First-principles data

With r²SCAN+rVV10, we obtain for a surface Co atom (bonded to 2 H and 9 Co; 0.1 Å above the adsorbate-free surface's top heavy atom) beside reacted Si2H6 (split into H4Si2 (on Co) and 2 × H (on Co)) on bare Co(0001) surface (adsorbate coverage of 1.19 per nm²) (remark: other products may be lower) a d_min(Co–H) of 1.76 Å, a longest Co–H bond of 1.77 Å, a min. Co-Co bond distance of 2.44 Å and a d_max(Co–Co) of 2.47 Å.